Computed values

Crystal  Symmetry  System  Theory  Remark  Substitutional energy [eV]
L21 NbRu2Al  -  vanadium at the Ru position, site fraction 1/16  r²SCAN  -  1.1
Ag2HgGeTe4  I-4  Cd at the Ag position (site 1 of 2), site fraction 1/8  r²SCAN  -  -0.3
Ge3Si5  I-42m  Al substituting for Ge (site 1 of 2), 1 in 24  PET-MAD-S 1.6 (machine-learned potential)  -  0.5
Cs5KBi2  P-6m2  Ba at the K position, site fraction 1/4  PBEsol+D3(BJ)  doubtful: it includes the strain energy of another functional's geometry  0.0